With r2SCAN, we obtain for hexagonal RaGa<sub>2</sub>O<sub>4</sub> (P6<sub>3</sub>22, #182) a nearest-neighbour bond length d(Ga–O) of 1.83 Å and a nearest-neighbour bond length d(Ra–O) of 2.94 Å. Calculations on tetragonal Sr<sub>5</sub>GaSi<sub>2</sub> (I4/mcm, #140) with r2SCAN yield a shortest Si–Si distance of 2.45 Å, a nearest-neighbour bond length d(Sr–Si) of 3.27 Å and a nearest-neighbour bond length d(Sr–Ga) of 3.51 Å. With r2SCAN, we obtain for cubic Mg<sub>6</sub>Bi<sub>2</sub>AsN (Fm-3m, #225) a nearest-neighbour bond length d(Mg–N) of 2.13 Å, a nearest-neighbour bond length d(Mg–As) of 2.56 Å and a nearest-neighbour bond length d(Mg–Bi) of 3.32 Å. With r2SCAN, we obtain for tetragonal Ca<sub>2</sub>MgIr<sub>4</sub>P<sub>3</sub> (P-4m2, #115) a nearest-neighbour bond length d(Ir–P) of 2.24 Å, a nearest-neighbour bond length d(Mg–Ir) of 2.53 Å and a nearest-neighbour bond length d(Ca–Ir) of 3.03 Å. Calculations on ZnMoO4 (C2/m) with r2SCAN yield a nearest-neighbour bond length d(Mo–O) of 1.74 Å and a nearest-neighbour bond length d(Zn–O) of 2.02 Å. Calculations on triclinic C<sub>14</sub>H<sub>24</sub>Cu<sub>2</sub>O<sub>22</sub> (P-1, #2) with r2SCAN+rVV10 yield a nearest-neighbour bond length d(H–O) of 0.97 Å, a nearest-neighbour bond length d(H–C) of 1.09 Å, a nearest-neighbour bond length d(C–O) of 1.24 Å and a nearest-neighbour bond length d(Cu–O) of 1.93 Å. With r2SCAN, we obtain for orthorhombic La<sub>3</sub>Ga<sub>2</sub>Al<sub>3</sub> (Cmcm, #63) a nearest-neighbour bond length d(Ga–Al) of 2.53 Å, a nearest-neighbour bond length d(La–Al) of 3.19 Å and a nearest-neighbour bond length d(La–Ga) of 3.25 Å. Calculations on Ba8W3Re2O24 (R-3m) with r2SCAN yield a nearest-neighbour bond length d(W–O) of 1.77 Å, a nearest-neighbour bond length d(Re–O) of 1.82 Å and a nearest-neighbour bond length d(Ba–O) of 2.54 Å.